Calculated properties

ordered SnSSe0.5Te0.5 (P3m1), point defect Ga_Sn (next to 3 S and 3 Te), ε_biaxial = +1%, strain plane (0001) in the ordered-cell basis, Ga doping level 12.5% by PBE+D3(BJ) -> cell parameter a 3.838 Å, unit cell dimension c 12.18 Å, mean dopant–neighbour distance over the 6 closest atoms 2.832 Å, relative change in mean atomic volume 2.364 %
PtSeTe (P3m1), Cl substituting for Se, 1 in 9 by r²SCAN+rVV10 -> density of electronic states g(E) within roughly 0.4 eV on either side of the Fermi level 0.320 states/eV per atom